Simulation summary

r2SCAN+rVV10//rev-vdW-DF2 run on reaction RhO(EtCp)* → RhO* + (EtCp)* on Rh(111) (remark: the same calculation in rev-vdW-DF2 missed its lab check; DFT didn't follow the whole path; the slab's lower magnetic state isn't used) finished: reaction barrier measured from the adsorbed reactant = 0.78 eV
RPBE//rev-vdW-DF2 run on reaction Ru(C6H6)(chd)* → Ru(cyclo[CH2CHCHCHCHCH])(C6H6)* + H* on Ru(0001) precovered with 7.5 NH per nm², 1.59 nm² cell, chd: 1,3-cyclohexadiene (remark: the reactant is unbound in this method, so this means little) finished: reaction barrier measured from the adsorbed reactant = 1.48 eV
RPBE//rev-vdW-DF2 run on the reaction CH3C(CH)CH2* → CH3C(CH)CH* + H* on Mo(321) finished: reaction barrier measured from the adsorbed reactant = 0.80 eV
r2SCAN+rVV10//rev-vdW-DF2 run on CHOH(ads) → COH(ads) + H(ads) on hexagonal MoSi₂(101̄1) (Si termination) (remark: the same calculation in rev-vdW-DF2 missed its lab check; the barrier may be too low, as DFT didn't follow the whole path) finished: reaction barrier measured from the adsorbed reactant = 0.83 eV
r2SCAN+rVV10//rev-vdW-DF2 run on elementary step *SiHF₂ → *SiHF + *F on the Si/Ti-terminated (131) facet of TiSi₂ (C54 structure, a < b < c) (remark: the same calculation in rev-vdW-DF2 missed its lab check) finished: reaction barrier measured from the adsorbed reactant = 0.19 eV
RPBE//rev-vdW-DF2 run on dissociation of adsorbed CH₂CHCCH₂ into adsorbed CH₂CHCCH and H on Ir(211) finished: reaction barrier measured from the adsorbed reactant = 0.81 eV
optB88-vdW//rev-vdW-DF2 run on reaction H2* → 2 H* on Al-terminated RuAl(100) precovered with 14.9 F per nm², periodic surface cell of 1.07 square nanometres (remark: the same calculation in rev-vdW-DF2 missed its lab check on clean surfaces' barriers; the surface itself rearranges) finished: reaction barrier measured from the adsorbed reactant = 1.68 eV, Ea of the reverse step, with the products adsorbed apart as the reference = 2.36 eV, transition-state energy relative to the gas-phase reactant = 1.60 eV, ΔEa,app (covered − clean), with gas-phase reference states = 0.74 eV